Computed values

- simple cubic elemental bismuth: SCAN density of electronic states g(E) within roughly 0.2 eV on either side of the Fermi level 0.507 states/eV per atom, average Fermi velocity 17.85 10⁵ m/s
- Ba2ZrMoO6 (space group Fm-3m), -1.2% [111] uniaxial strain: DFT-LDA density of electronic states g(E) within roughly 0.2 eV on either side of the Fermi level 0.375 states/eV per atom, energy relative to the unstrained structure 1.357 meV/atom, uniaxial tensile stress (negative in compression) -2.783 GPa
- Hf2TaNbN4 (space group P-6m2): DFT-LDA density of electronic states g(E) within roughly 0.2 eV on either side of the Fermi level 0.344 states/eV per atom
- ZnB2CSi (space group Pmn21), -1.2% [100] uniaxial strain: DFT (PBEsol) density of electronic states g(E) within roughly 0.2 eV on either side of the Fermi level 0.124 states/eV per atom, energy relative to the unstrained structure 1.530 meV/atom, uniaxial tensile stress (negative in compression) -2.845 GPa
- CsCl-type LiAu (space group Pm-3m), +3% biaxial strain in the (111) plane, other dimensions held: AM05 density of electronic states g(E) within roughly 0.2 eV on either side of the Fermi level 0.234 states/eV per atom, average Fermi velocity 11.28 10⁵ m/s, energy relative to the unstrained structure 13.94 meV/atom, average in-plane stress (tensile positive) 4.634 GPa
- Ti6BSi2 (space group P-62m), +1.6% equibiaxial strain in (0001), other strain components zero: WC density of electronic states g(E) within roughly 0.2 eV on either side of the Fermi level 0.650 states/eV per atom
- antiperovskite Fe3RhN (space group Pm-3m), +1% equibiaxial strain in (001), other strain components zero: DFT-LDA density of electronic states g(E) within roughly 0.2 eV on either side of the Fermi level 1.108 states/eV per atom, degree of spin polarisation around E_F -24.27 %, maximum spin magnetic moment on a single atom 2.450 μB
- ZrTi2SSe5 (space group P3m1): DFT-LDA density of electronic states g(E) within roughly 0.2 eV on either side of the Fermi level 0.265 states/eV per atom
- CoAgAl (space group P3m1), at the lattice parameters of CoCuAl: WC density of electronic states g(E) within roughly 0.2 eV on either side of the Fermi level 0.710 states/eV per atom, average Fermi velocity 3.578 10⁵ m/s, degree of spin polarisation around E_F -17.68 %, maximum spin magnetic moment on a single atom 0.688 μB
- W2IrPt (space group Pmm2): MS2 density of electronic states g(E) within roughly 0.2 eV on either side of the Fermi level 0.474 states/eV per atom, average Fermi velocity 5.309 10⁵ m/s
- LaCu2 (space group P6/mmm): r2SCAN meta-GGA density of electronic states g(E) within roughly 0.2 eV on either side of the Fermi level 0.599 states/eV per atom, average Fermi velocity 5.614 10⁵ m/s
- PbVS3 (space group Pm-3m): DFT (PBEsol) density of electronic states g(E) within roughly 0.2 eV on either side of the Fermi level 0.686 states/eV per atom